When Hf15PtC8N8 in No. 1 is calculated with r2SCAN meta-GGA, the modulus of rigidity is 169 GPa and the modulus of elasticity is 412 GPa.
When AgCu8Hg4Si3Te8Se8 in No. 5 is calculated with r²SCAN+rVV10, the modulus of rigidity is 17 GPa and the modulus of elasticity is 48 GPa.